Calculated properties

We ran r²SCAN+rVV10 on the reaction Al-O + HCl → Al-Cl + H-O of one molecule with one Al-O bond in amorphous LaAlO3 (at one 1.74 Å bond picked for a low transition state, with the attacked Al bonded to 4 O, and the leaving O to 2 Al and 1 La at angles of 114° and 139° to the bond) (remark: this method missed its lab check on reaction energies; a learned potential made the glass; other bonds change too; the search is unsure in glasses with a metal; the molecule falls apart with no barrier; the attacked bond doesn't fully break) and found that its Gibbs free energy of reaction at 25 °C with each gas at 1 bar is -0.20 eV, its Gibbs free energy of reaction at 400 °C with each gas at 1 bar is 0.39 eV and its Gibbs free energy of reaction at 900 °C with each gas at 1 bar is 1.16 eV.